1. rhombohedral Ag2AuCo (space group R3m): MACE-MPA-0 (machine-learned potential) elastic tensor component C44 26.95 GPa, Poisson's ratio (Voigt–Reuss–Hill average) 0.367, longitudinal wave speed cL in a polycrystal 3.564 km/s, polycrystalline transverse sound velocity 1.632 km/s, Debye temperature from elastic wave velocities 215.5 K
2. trigonal LiSeTeY (space group P3m1): PET-MAD-S 1.6 (machine-learned potential) minimum optical phonon frequency ω_min at the Γ point (imaginary modes negative) 86.74 1/cm, directionally averaged lattice thermal conductivity κL at 300 K 6.605 W m⁻¹ K⁻¹, in-plane (⊥ c) lattice thermal conductivity at 300 K 8.060 W m⁻¹ K⁻¹, c-axis lattice thermal conductivity at 300 K 3.695 W m⁻¹ K⁻¹, Tr(κL)/3 at 300 K with zero isotopic mass variance 6.751 W m⁻¹ K⁻¹
3. La2Fe2Al2C (space group C2/m): DFT (PBEsol) V/N 18.1 Å³ per atom
4. B5Bi2As2Sb (space group R3m): MACE-MPA-0 (machine-learned potential) G_VRH 47.63 GPa, isotropic Young's modulus in the Voigt–Reuss–Hill (VRH) scheme 124.9 GPa, elastic tensor component C11 171.8 GPa, elastic tensor component C12 67.32 GPa, elastic tensor component C13 75.35 GPa, elastic tensor component C33 219.1 GPa
5. α-PtTi: r2SCAN meta-GGA minimum optical phonon frequency ω_min at the Γ point (imaginary modes negative) 70.41 1/cm
6. orthorhombic AsGaIn3P3 (space group Pmm2): B1WC calculated bandgap 1.14 eV
7. tetragonal CdO2Rb2 (space group I4/mmm): DFT (PBEsol) Debye temperature from elastic wave velocities 190.7 K
8. orthorhombic Cu2GeO4 (space group Fddd): rMS-RPBEl magnetic moment per atom 0.00 μ_B/atom
9. monoclinic GeK2Na2O4 (space group C2/m): WC V/N 14.7 Å³ per atom
10. tetragonal CaCuGe2Si (space group I4mm): PET-OMat-S (machine-learned potential) bulk modulus B0 71 GPa
11. triclinic ordered PtI0.5Br1.5 (space group P1): DD-RSH-CAM calculated bandgap 2.88 eV
12. SnSi7 (space group Pm), on the lattice of GeSi7: DFT (PBEsol) mean nearest-neighbour (NN) spacing 2.328 Å, mean Sn-site bond distance (CN = 4) 2.492 Å